At the PBEsol level, O at the Σ7(321)[-111] symmetric tilt GB in bcc Mo (solute coverage of 1.08 nm⁻²) (remark: the same calculation in r2SCAN missed its lab check) shows a lowest segregation energy E_seg,min with respect to the most stable solute site in bulk Mo (negative if bound) of -2.36 eV.
According to r2SCAN on HSE06 geometries, a pair made of a carbon atom occupying an oxygen lattice site and a fluorine atom occupying an oxygen lattice site (CO–FO) in m-HfO2 (charge +2, spin 1/2, on the O site with 3 Hf at a mean 2.08 Å and the O site with 3 Hf at a mean 2.08 Å, about C1 symmetry, nucleus: O with 4 Hf at 2.09 to 2.23 Å, 2.68 Å from the atom with the most spin) (remark: in a test radical the isotropic part was over 25% off the all-electron value) has a ¹⁷O hyperfine coupling (Axx + Ayy + Azz)/3 of -6.89 MHz and an anisotropic ¹⁷O hyperfine coupling constant b (A∥ = a + 2b) of -2.33 MHz.
According to r2SCAN+rVV10 with PBEsol's Born charges and ε∞, Ga-doped anatase TiO2 with 1 Ga on the Ti sublattice and 1 H at interstitial sites per 8 f.u. (lowest-energy arrangement identified, zero stress, space group P1, ideal anatase setting with a ≤ b, monodomain, clamped (constant-strain) response at 0 K) (remark: this method missed its lab check) has an orientationally averaged static dielectric constant of 42.2, a total (electronic + ionic) dielectric constant along a of 49.4, a static κ along the b axis of 53.6 and a c-axis static dielectric constant of 23.7.
At the r2SCAN with a full core hole level, an O atom (of a hydroxyl; neighbours Zn at 1.99 Å (which has 4 O), In at 2.13 Å (5 O), Zn at 2.41 Å (5 O); H at 1.000 Å; 1.0 Å from the defect) at interstitial H (charge +1; as a hydroxyl; nearest metals Zn at 2.4 Å, Zn at 2.4 Å, In at 2.6 Å, Zn at 2.8 Å and Zn at 2.9 Å) in a-InGaZnO (In:Ga:Zn = 3:1:1) (spectral broadening 1 eV, measured ZnO peak used as the energy calibration standard) (remark: not checked against measurements; a learned potential made the glass) shows an O K-edge XAS peak cross-section (1st of 3 peaks) of 0.76 Mb, a σ_abs at O K-edge peak 2 of 3 of 1.35 Mb and an O K-edge XAS peak height (absolute cross section, 3rd of 3 peaks) of 0.40 Mb.
At the optB88-vdW//rev-vdW-DF2 level, the dissociation of adsorbed BBB into adsorbed B2 and B on Rh(111) (remark: the same calculation in rev-vdW-DF2 missed its lab check) shows an Ea from the adsorbed reactant of 0.61 eV.
At the harmonic transition-state theory on r2SCAN+rVV10//rev-vdW-DF2 level, the elementary step SiHOH* + * → OH* + SiH* on Ru(10-15) (remark: the same calculation in rev-vdW-DF2 missed its lab check on barriers; the barrier may be far too high, as the path may not begin at the reactant's lowest pose) shows a log10 k_fwd (s⁻¹) at 200 °C of 3.5, a log10 k_fwd (s⁻¹) at 300 °C of 5.0, a log10 k_fwd (s⁻¹) at 400 °C of 6.0 and a 300 °C reverse rate constant per site at unit coverages, log10(k/s⁻¹) of -1.8.
According to rev-vdW-DF2, the reaction Ti(CH3CH(CH3)O)4* + H* → Ti(CH3CH(CH3)O)3* + CH3CH(CH3)OH* on Al-terminated Al3Ti(110) (remark: the saddle is only one stage's, and another may be higher; DFT didn't follow the whole path) has a r(Ti···O) of the scissile bond in the transition structure of 2.07 angstrom, an O-H bond length in the transition state (forming bond) of 1.29 angstrom, a magnitude of the TS imaginary frequency with the slab atoms held fixed of 1212 cm⁻¹, a total net Bader charge of the adsorbed species in the TS geometry of -1.62 e and a zero-point energy correction to the forward activation energy of -0.06 eV.
According to r2SCAN+rVV10, wurtzite GaN containing 16.7 at.% lanthanum relative to total cations ((0001) film, +3% biaxial strain, one Ga40La8N48 SQS) (remark: this method missed its lab check) has a basal-plane high-frequency permittivity ε∞,11, 3 ∥ c of 6.45 and an ε∞,∥ of 6.32.